Calculations on a Ga atom (bonded to 4 O; 3.53 Å from the defect) at an O vacancy holding one H (charge -1; as H on metal; the missing O was bonded to 1 In and 2 Ga; nearest metals Ga at 1.6 Å, In at 2.3 Å, Ga at 2.6 Å, Zn at 3.5 Å and Ga at 3.5 Å) in low-density amorphous structure of InGaZnO4 at 5.53 grams per cubic centimetre with LAK on r²SCAN geometries (remark: such values missed their lab check; a learned potential made the glass; metals trap two of the electrons, and in HSE06 such forms are almost never as stable as charge +1; includes a lasting rearrangement of the glass) yield a quadrupole coupling C_Q of ⁷¹Ga of 11.7 MHz.